DFT-r2SCAN predicts that Ti3MoC4 (space group R-3m) has a unscreened plasma energy of free electrons of 3.97 eV, a least unscreened plasma energy over polarisations of 3.85 eV, a lowest plasmon of 12.31 eV, a sunlight absorbed by an opaque piece of 47 %, a daylight through a 10 nm film of 29 % and a width of hyperbolic range of 0.00 eV. DFT-r2SCAN predicts that TiNbMnCo (space group P4mm) has a unscreened plasma energy of free electrons of 4.13 eV, a lowest plasmon of 16.55 eV, a sunlight absorbed by an opaque piece of 43 %, a daylight through a 10 nm film of 13 %, a width of hyperbolic range of 0.00 eV and a mean interband ε2 from 800 to 2500 nm of 23. DFT-r2SCAN predicts that Sc2Zn2Ga (space group P4/mbm) has a unscreened plasma energy of free electrons of 4.05 eV, a least unscreened plasma energy over polarisations of 3.95 eV, a lowest plasmon of 13.95 eV, a plasmonic quality −ε1/ε2 at 633 nm of 0.17, a sunlight absorbed by an opaque piece of 41 % and a daylight through a 10 nm film of 26 %. DFT-r2SCAN predicts that Hf4GaC2Bi (space group P-6m2) has a unscreened plasma energy of free electrons of 4.49 eV, a least unscreened plasma energy over polarisations of 2.02 eV, a lowest plasmon of 18.85 eV, a plasmonic quality −ε1/ε2 at 633 nm of 0.07, a sunlight absorbed by an opaque piece of 42 % and a daylight through a 10 nm film of 29 %. DFT-r2SCAN gives Ca2Rh4Ga3Sn (space group P-4m2) a unscreened plasma energy of free electrons of 3.96 eV, a least unscreened plasma energy over polarisations of 3.10 eV, a lowest plasmon of 12.79 eV, a plasmonic quality −ε1/ε2 at 633 nm of 0.36, a sunlight absorbed by an opaque piece of 36 % and a daylight through a 10 nm film of 28 %. DFT-r2SCAN gives Sr2MgNi2 (space group Immm) a unscreened plasma energy of free electrons of 3.87 eV, a least unscreened plasma energy over polarisations of 3.11 eV, a lowest plasmon of 6.86 eV, a plasmonic quality −ε1/ε2 at 633 nm of 0.26, a sunlight absorbed by an opaque piece of 42 % and a daylight through a 10 nm film of 30 %. DFT-r2SCAN gives CaPd5Bi2 (space group I4/mmm) a unscreened plasma energy of free electrons of 3.75 eV, a lowest plasmon of 9.90 eV, a plasmonic quality −ε1/ε2 at 633 nm of 0.36, a sunlight absorbed by an opaque piece of 38 %, a daylight through a 10 nm film of 25 % and a width of hyperbolic range of 0.00 eV. DFT-r2SCAN gives Ta5Rh4Pd (space group P4/mmm) a unscreened plasma energy of free electrons of 6.30 eV, a least unscreened plasma energy over polarisations of 5.38 eV, a lowest plasmon of 14.32 eV, a sunlight absorbed by an opaque piece of 35 %, a daylight through a 10 nm film of 16 % and a width of hyperbolic range of 0.00 eV.